r²SCAN run on Mo2Nb2Sr3BaO12 [P-4, no. 81] finished: crystal density = 6.10 g/cm3, cohesive energy (E_coh) = 6.19 eV atom⁻¹
r²SCAN run on trirutile cobalt antimonate finished: net spin moment = 0.33 μ_B/atom